DFT results

Task: estimate the Boltzmann equation in r2SCAN, with Ca's mass set to 24.3 result for the calcium ruthenium oxide CaRuO₄ (No. 13) (temperature: 300, grain: 50, mass of: Ca, mass: 24.3) (remark: without scattering by spins).
Answer: κL along b at room temperature (r2SCAN, phonon BTE, modified mass for one element) 3.19 W/(m K), c-axis lattice thermal conductivity at room temperature from the Boltzmann transport equation in r2SCAN with the atomic mass of one element altered 4.87 W/(m K) and mean phonon thermal conductivity κph for 50 nm grains at room temperature from the Boltzmann transport equation with r2SCAN force constants and an altered mass for one atomic species 2.96 W/(m K)

Q: What does Boltzmann equation in r2SCAN, with Hg's mass set to 112.4 give for Hg3CdTe4 (P-43m) (temperature: 300, mass of: Hg, mass: 112.4) (remark: without scattering by electrons)?
A: The κL along b at room temperature (r2SCAN, phonon BTE, modified mass for one element) is 1.12 W/(m K) and the c-axis lattice thermal conductivity at room temperature from the Boltzmann transport equation in r2SCAN with the atomic mass of one element altered is 1.12 W/(m K).

Q: What does Boltzmann equation in r2SCAN+rVV10, with Au's mass set to 127.6 give for the yttrium gold telluride Y₄AuTe₃ (No. 166) (temperature: 300, mass of: Au, mass: 127.6) (remark: without scattering by electrons; metallic, and in good metals electrons carry most of the heat; the lattice part leaves out scattering by electrons, so may be too high)?
A: The κL along b at room temperature (r2SCAN, phonon BTE, modified mass for one element) is 5.49 W/(m K) and the c-axis lattice thermal conductivity at room temperature from the Boltzmann transport equation in r2SCAN with the atomic mass of one element altered is 6.31 W/(m K).

Task: estimate the Boltzmann equation in r2SCAN, with Hg's mass set to 65.4 result for the copper mercury indium sulfide CuHg₂InS₄ (No. 82) (temperature: 300, mass of: Hg, mass: 65.4) (remark: without scattering by electrons).
Answer: κL along b at room temperature (r2SCAN, phonon BTE, modified mass for one element) 2.21 W/(m K) and c-axis lattice thermal conductivity at room temperature from the Boltzmann transport equation in r2SCAN with the atomic mass of one element altered 2.43 W/(m K)